Calculated properties

## CuF$_{5}$Hg (C2/m, No. 12), Cd-on-Cu substitution (CdCu), on 1 of 4 sublattice sites
DFT-HSE06 results
remark: doubtful: the moment doesn't fit the electron count, so bands are partly filled on this k-mesh
calculated widest gap near the Fermi level: 1.688 eV
calculated gap between filled and empty levels: 0.000 eV
net spin moment of the cell: 1.751 μB
largest spin moment on one atom: 1.177 μB

## zinc dioxide (001) surface (Pa$\bar{3}$, No. 205), 9.8-Å-thick slab
DFT-r2SCAN results
calculated smallest direct gap: 2.699 eV

## TaWGeSi3 (P4mm), Nb substituting for W, 1 in 4
r²SCAN+SOC results
substitution energy: -0.75 eV

## Co2Pt3Ni4 (C2/m), (100) surface, 10.4 Å film
DFT-PBEsol results
density of states within about 0.2 eV of the Fermi level: 1.263 states/eV per atom
spin polarisation near the Fermi level: -64.48 %
largest spin moment on one atom: 2.036 μB

## Ga$_{2}$Mg$_{2}$Pt$_{3}$ (R$\bar{3}$m, No. 166), neutral Pt on the Mg site (PtMg), cell size N$_{atoms}$ = 28
DFT-r2SCAN results
density of states within about 0.4 eV of the Fermi level: 0.296 states/eV per atom

## MoNb$_{2}$Zr (110) surface (P4/mmm, No. 123), 9.1-Å-thick slab
HSE03 results
work function: 4.29 eV

## CdNaO$_{2}$Rb, film, in (001) orientation,, thickness ≈ 7 Å, indices referred to the ordered cell, K substituted for the outermost Rb
HLE17 results
electron affinity: 2.59 eV

## ordered Si$_{0.5}$Ge$_{0.125}$Sn$_{0.375}$ (Amm2, No. 38)
DFT-HSE06 results
calculated gap between filled and empty levels: 0.079 eV

## La$_{2}$Mg (001) surface (Cmcm, No. 63), 11.4-Å-thick slab
vdW-DF results
remark: doubtful: the cells may differ in a second way, such as a distortion that only some of them made, so their differences needn't come from the stated change
density of states within about 0.2 eV of the Fermi level: 1.247 states/eV per atom

## KO$_{2}$Sc (11$\bar{2}$0) surface (P6$_{3}$/mmc, No. 194), 6.4-Å-thick slab
DFT-r2SCAN results
electron affinity: 0.66 eV

## ordered Sn$_{0.125}$Si$_{0.875}$C (C2, No. 5), N-on-C substitution (NC) (site 1 of 4), on 1 of 24 sublattice sites
DFT-HSE06 results
remark: doubtful: the cell isn't fully relaxed
calculated widest gap near the Fermi level: 2.185 eV
calculated gap between filled and empty levels: 0.000 eV

## NbRh2Pd (P4/mmm), Zn substituting for Pd, 1 in 8
DFT-r2SCAN results
substitution energy: -0.25 eV

## Cr$_{2}$N$_{2}$TiW (110) surface (P4mm, No. 99), 8.3-Å-thick slab
PET-OMat-S (machine-learned potential) results
surface energy: 1.59 J/m²

## lead disulfide (Pa$\bar{3}$, No. 205), In-on-Pb substitution (InPb), on 1 of 16 sublattice sites
MS2 results
remark: doubtful: it includes the strain energy of another functional's geometry
substitution energy: 0.43 eV

## Cu$_{2}$NiSc$_{3}$ (010) surface (Cmmm, No. 65), 13.4-Å-thick slab
mBEEF results
calculated band gap: 0.00 eV

## BaGaZn (11$\bar{2}$0) surface (P6$_{3}$/mmc, No. 194), 10.9-Å-thick slab
DFT-HSE06 results
density of states within about 0.2 eV of the Fermi level: 0.736 states/eV per atom

## AlBiF$_{6}$ (R$\bar{3}$, No. 148), Sn-on-Bi substitution (SnBi), on 1 of 4 sublattice sites
MACE-MPA-0 (machine-learned potential) results
substitution energy: 0.84 eV

## In$_{7}$Pt$_{4}$Rh$_{2}$Sn (Pm, No. 6)
DFT-r2SCAN results
density of states within about 0.4 eV of the Fermi level: 0.465 states/eV per atom
energy of mixing from RhPt2Sn4 and RhPt2In4 in the R-3m structure: 6.308 meV/atom

## BaMgAg (I4/mmm), neutral Mg vacancy, 30-atom cell
DFT-HSE06 results
density of states within about 0.4 eV of the Fermi level: 0.636 states/eV per atom

## Pt$_{4}$RhTa$_{5}$ (P4/mmm, No. 123)
mBEEF results
density of states within about 0.2 eV of the Fermi level: 0.613 states/eV per atom

## alpha-potassium octahydridotriborate
GW (G0W0 from HSE06) results
calculated widest gap near the Fermi level: 9.171 eV
calculated gap between filled and empty levels: 9.171 eV

## Zr3ScFeCo3 (C2/c)
PBEsol+DMFT results
largest lasting moment of a d shell in the paramagnet: 0.584 μB
largest instantaneous moment of a d shell: 1.752 μB
mass enhancement of the quasiparticles: 1.813

## AuS$_{2}$ScSeSn (010) surface (Cmcm, No. 63), 7.0-Å-thick slab
DFT-HSE06 results
mean distance to the nearest neighbour: 2.488 Å
distance between the film's outermost nuclei: 5.435 Å
shortest distance between two atoms: 2.321 Å

## ordered Sc$_{0.875}$Al$_{0.125}$N (Pmmm, No. 47), neutral Sc vacancy (VSc) (site 2 of 4), cell size N$_{atoms}$ = 32
DFT-r2SCAN results
remark: doubtful: the moment doesn't fit the electron count, so bands are partly filled on this k-mesh
net spin moment of the cell: 1.855 μB
largest spin moment on one atom: 0.306 μB

## Ca$_{3}$GaN (Pm$\bar{3}$m, No. 221)
DFT-PBEsol results
density of states within about 0.4 eV of the Fermi level: 0.703 states/eV per atom

## ordered ZnSe$_{0.2}$Te$_{0.8}$ (I$\bar{4}$m2, No. 119)
PET-MAD-S 1.6 (machine-learned potential) results
volume: 27.3 Å³ per atom

## AsLaSbY (11$\bar{2}$0) surface (R3m, No. 160), 8.6-Å-thick slab
HSE12s results
electron affinity: 3.67 eV

## IrPt (P4/nmm), (100) surface, 6.8 Å film
SevenNet-0 (machine-learned potential) results
surface energy: 2.44 J/m²

## Ca$_{3}$RhSr (P$\bar{1}$, No. 2)
DFT-PBEsol results
density of states within about 0.4 eV of the Fermi level: 0.692 states/eV per atom

## In$_{3}$Zr (I4/mmm, No. 139), neutral H interstitial defect (H$_{\mathrm{i}}$), cell size N$_{atoms}$ = 36
DFT-PBEsol results
density of states within about 0.4 eV of the Fermi level: 0.347 states/eV per atom

## Al$_{2}$Ti$_{3}$W$_{3}$ (R32, No. 155)
EAM (force field) results
volume: 17.4 Å³ per atom

## Co$_{2}$Ni$_{4}$Pd$_{3}$ (001) surface (C2/m, No. 12), 11.0-Å-thick slab
r²SCAN+rVV10 results
work function: 4.88 eV